Q: What does MACE-MPA-0+D3(BJ) (machine-learned potential) give for AuCuGa2O4 in P-6m2?
A: The single-crystal elastic constant C44 is 26.16 GPa, the Poisson's ratio (Voigt–Reuss–Hill average) is 0.341, the longitudinal wave speed cL in a polycrystal is 4.952 km s⁻¹, the vt (polycrystal) is 2.433 km s⁻¹ and the θD from the mean sound velocity is 357.9 K.

Task: estimate the DFT-r2SCAN result for magnesium scandium selenide (MgSc2Se4) in P-42m.
Answer: single-crystal elastic constant C44 15.44 GPa, Poisson's ratio (Voigt–Reuss–Hill average) 0.334, longitudinal wave speed cL in a polycrystal 3.560 km s⁻¹, vt (polycrystal) 1.777 km s⁻¹ and θD from the mean sound velocity 192.4 K

Task: estimate the MACE-MPA-0 (machine-learned potential) result for ordered Hf0.125Zr0.875N in P-6m2.
Answer: single-crystal elastic constant C44 113.0 GPa and Poisson's ratio (Voigt–Reuss–Hill average) 0.249

Task: estimate the MACE-MPA-0 (machine-learned potential) result for Ca2PSb2Sc2 in I4/mmm.
Answer: single-crystal elastic constant C44 20.49 GPa, Poisson's ratio (Voigt–Reuss–Hill average) 0.248, longitudinal wave speed cL in a polycrystal 4.946 km s⁻¹, vt (polycrystal) 2.864 km s⁻¹ and θD from the mean sound velocity 314.0 K

Task: estimate the PET-OMat-S+D3(BJ) (machine-learned potential) result for CdSeTe4Zn4 in R3m.
Answer: single-crystal elastic constant C44 14.99 GPa, Poisson's ratio (Voigt–Reuss–Hill average) 0.331, longitudinal wave speed cL in a polycrystal 3.543 km s⁻¹, vt (polycrystal) 1.780 km s⁻¹ and θD from the mean sound velocity 195.1 K

Task: estimate the DFT-PBEsol result for AuGaTe2 in I-42d.
Answer: single-crystal elastic constant C44 27.71 GPa, highest Gamma-point phonon wavenumber of the calculated cell 199.0 cm⁻¹, Poisson's ratio (Voigt–Reuss–Hill average) 0.334, longitudinal wave speed cL in a polycrystal 3.350 km s⁻¹, vt (polycrystal) 1.673 km s⁻¹ and θD from the mean sound velocity 180.9 K

Q: What does GFN1-xTB (tight binding) give for Al2Ga2InP5 in I-4m2?
A: The single-crystal elastic constant C44 is 46.06 GPa, the Poisson's ratio (Voigt–Reuss–Hill average) is 0.286 and the HV (empirical estimate) is 5.381 GPa.

Task: estimate the SevenNet-0 (machine-learned potential) result for Co4Ni2Cu in P3m1.
Answer: single-crystal elastic constant C44 41.20 GPa and Poisson's ratio (Voigt–Reuss–Hill average) 0.335

Q: What does PET-OMat-S (machine-learned potential) give for Nb5Cu in P4/mmm?
A: The single-crystal elastic constant C44 is 18.58 GPa, the Poisson's ratio (Voigt–Reuss–Hill average) is 0.415, the longitudinal wave speed cL in a polycrystal is 4.984 km s⁻¹, the vt (polycrystal) is 1.901 km s⁻¹ and the θD from the mean sound velocity is 248.1 K.

Q: What does EAM (force field) give for Cu4Pd4Pt in I4/mmm?
A: The single-crystal elastic constant C44 is 76.70 GPa, the Poisson's ratio (Voigt–Reuss–Hill average) is 0.360, the longitudinal wave speed cL in a polycrystal is 4.224 km s⁻¹, the vt (polycrystal) is 1.976 km s⁻¹ and the θD from the mean sound velocity is 278.9 K.

Q: What does r²SCAN+D3(BJ) give for SbSeBr in P3m1?
A: The single-crystal elastic constant C44 is 9.13 GPa and the Poisson's ratio (Voigt–Reuss–Hill average) is 0.269.

Task: estimate the DFT-PBEsol result for ferroelectric LN.
Answer: single-crystal elastic constant C44 61.45 GPa, Poisson's ratio (Voigt–Reuss–Hill average) 0.258, longitudinal wave speed cL in a polycrystal 6.633 km s⁻¹, vt (polycrystal) 3.789 km s⁻¹ and θD from the mean sound velocity 572.4 K
Measurements on it find a C44 of 60.1 GPa (trigonal, single crystal, 293 K, ultrasonic), a Poisson's ratio of 0.25, a longitudinal speed of sound of 7.4 km/s, a transverse speed of sound of 3.57 km/s and a Debye temperature of 503 K.

Task: estimate the DFT-PBEsol result for Ba2FeBiO6 in Fm-3m (remark: not the ground state).
Answer: single-crystal elastic constant C44 54.61 GPa, maximum atom-resolved spin moment 2.402 Bohr magnetons, Poisson's ratio (Voigt–Reuss–Hill average) 0.290, longitudinal wave speed cL in a polycrystal 5.463 km s⁻¹, vt (polycrystal) 2.971 km s⁻¹ and θD from the mean sound velocity 409.5 K

Task: estimate the MACE-MPA-0 (machine-learned potential) result for Cr3VW2 in P4/mmm.
Answer: single-crystal elastic constant C44 89.99 GPa, Poisson's ratio (Voigt–Reuss–Hill average) 0.347, longitudinal wave speed cL in a polycrystal 6.470 km s⁻¹, vt (polycrystal) 3.135 km s⁻¹ and θD from the mean sound velocity 440.2 K

Task: estimate the PET-OMat-S (machine-learned potential) result for Ga2SiSe in I-42d.
Answer: single-crystal elastic constant C44 43.63 GPa, Poisson's ratio (Voigt–Reuss–Hill average) 0.241, longitudinal wave speed cL in a polycrystal 4.873 km s⁻¹, vt (polycrystal) 2.848 km s⁻¹ and θD from the mean sound velocity 326.0 K

Q: What does DFT (LDA) give for BPSi2 in I-42d?
A: The single-crystal elastic constant C44 is 117.4 GPa, the Poisson's ratio (Voigt–Reuss–Hill average) is 0.189, the HV (empirical estimate) is 14.70 GPa, the longitudinal wave speed cL in a polycrystal is 9.684 km s⁻¹, the vt (polycrystal) is 5.998 km s⁻¹ and the θD from the mean sound velocity is 797.9 K.

Task: estimate the EAM (force field) result for Co3NiPd in R3m.
Answer: single-crystal elastic constant C44 51.62 GPa and Poisson's ratio (Voigt–Reuss–Hill average) 0.346

Q: What does SevenNet-0 (machine-learned potential) give for hafnium germanate (HfGeO4) in P4/nbm?
A: The single-crystal elastic constant C44 is 42.98 GPa, the Poisson's ratio (Voigt–Reuss–Hill average) is 0.365, the longitudinal wave speed cL in a polycrystal is 6.282 km s⁻¹, the vt (polycrystal) is 2.895 km s⁻¹ and the θD from the mean sound velocity is 444.5 K.

Q: What does PET-OMat-S (machine-learned potential) give for AgCo2Cu4 in R3m?
A: The single-crystal elastic constant C44 is 37.52 GPa and the Poisson's ratio (Voigt–Reuss–Hill average) is 0.348.

Task: estimate the PET-MAD-S 1.6 (machine-learned potential) result for B6NbSc2 in P6/mmm.
Answer: single-crystal elastic constant C44 203.3 GPa, Poisson's ratio (Voigt–Reuss–Hill average) 0.112, longitudinal wave speed cL in a polycrystal 9.591 km s⁻¹, vt (polycrystal) 6.341 km s⁻¹ and θD from the mean sound velocity 969.9 K

Task: estimate the PET-OMAD-S (machine-learned potential) result for Sc2PBi in R-3m.
Answer: single-crystal elastic constant C44 49.49 GPa, Poisson's ratio (Voigt–Reuss–Hill average) 0.343, longitudinal wave speed cL in a polycrystal 4.253 km s⁻¹, vt (polycrystal) 2.079 km s⁻¹ and θD from the mean sound velocity 249.2 K

Q: What does PET-MAD-S 1.6 (machine-learned potential) give for ordered Sn0.5Ge1.5C in P3m1?
A: The single-crystal elastic constant C44 is 60.22 GPa, the Poisson's ratio (Voigt–Reuss–Hill average) is 0.243, the HV (empirical estimate) is 9.781 GPa, the longitudinal wave speed cL in a polycrystal is 5.660 km s⁻¹, the vt (polycrystal) is 3.299 km s⁻¹ and the θD from the mean sound velocity is 425.6 K.

Q: What does PET-OMat-S (machine-learned potential) give for HfCo2P2 in P-3m1?
A: The single-crystal elastic constant C44 is 98.41 GPa, the Poisson's ratio (Voigt–Reuss–Hill average) is 0.312, the longitudinal wave speed cL in a polycrystal is 5.700 km s⁻¹, the vt (polycrystal) is 2.977 km s⁻¹ and the θD from the mean sound velocity is 412.4 K.

Task: estimate the MACE-MPA-0 (machine-learned potential) result for MgSrZn2 in R-3m.
Answer: single-crystal elastic constant C44 16.09 GPa, Poisson's ratio (Voigt–Reuss–Hill average) 0.277, longitudinal wave speed cL in a polycrystal 3.708 km s⁻¹, vt (polycrystal) 2.061 km s⁻¹ and θD from the mean sound velocity 230.6 K

Q: What does MACE-MPA-0 (machine-learned potential) give for Ag2BRh4Sc2 in I4/mmm?
A: The single-crystal elastic constant C44 is 36.67 GPa, the Poisson's ratio (Voigt–Reuss–Hill average) is 0.359, the longitudinal wave speed cL in a polycrystal is 4.844 km s⁻¹, the vt (polycrystal) is 2.271 km s⁻¹ and the θD from the mean sound velocity is 306.8 K.

Q: What does PET-MAD-S 1.6 (machine-learned potential) give for Br2Cl4Cs2Sn in I4/mmm?
A: The single-crystal elastic constant C44 is 8.22 GPa, the Poisson's ratio (Voigt–Reuss–Hill average) is 0.273, the longitudinal wave speed cL in a polycrystal is 2.285 km s⁻¹, the vt (polycrystal) is 1.276 km s⁻¹ and the θD from the mean sound velocity is 131.3 K.

Q: What does PET-OMAD-S (machine-learned potential) give for TiRhAs in P-62m?
A: The single-crystal elastic constant C44 is 76.80 GPa, the Poisson's ratio (Voigt–Reuss–Hill average) is 0.335, the longitudinal wave speed cL in a polycrystal is 5.679 km s⁻¹, the vt (polycrystal) is 2.829 km s⁻¹ and the θD from the mean sound velocity is 385.0 K.

Q: What does SevenNet-l3i5 (machine-learned potential) give for CaMg5La4 in P4/mmm?
A: The single-crystal elastic constant C44 is 18.74 GPa and the Poisson's ratio (Voigt–Reuss–Hill average) is 0.380.

Task: estimate the optB88-vdW result for Ca2CuSb in I4/mmm.
Answer: single-crystal elastic constant C44 26.71 GPa, Poisson's ratio (Voigt–Reuss–Hill average) 0.234, longitudinal wave speed cL in a polycrystal 4.412 km s⁻¹, vt (polycrystal) 2.600 km s⁻¹ and θD from the mean sound velocity 291.6 K

Q: What does MACE-MPA-0 (machine-learned potential) give for AlAs2Ga2N in P3m1?
A: The single-crystal elastic constant C44 is 28.49 GPa, the Poisson's ratio (Voigt–Reuss–Hill average) is 0.362 and the HV (empirical estimate) is 3.294 GPa.

Q: What does MACE-MPA-0 (machine-learned potential) give for Cu2LaZn4 in I4/mmm?
A: The single-crystal elastic constant C44 is 30.21 GPa, the Poisson's ratio (Voigt–Reuss–Hill average) is 0.316, the longitudinal wave speed cL in a polycrystal is 4.001 km s⁻¹, the vt (polycrystal) is 2.076 km s⁻¹ and the θD from the mean sound velocity is 270.6 K.

Task: estimate the MACE-MPA-0 (machine-learned potential) result for Ag3Hf3Pt2 in P-62m.
Answer: single-crystal elastic constant C44 43.64 GPa, highest Gamma-point phonon wavenumber of the calculated cell 148.5 cm⁻¹, Poisson's ratio (Voigt–Reuss–Hill average) 0.348, longitudinal wave speed cL in a polycrystal 3.554 km s⁻¹, vt (polycrystal) 1.715 km s⁻¹ and θD from the mean sound velocity 214.1 K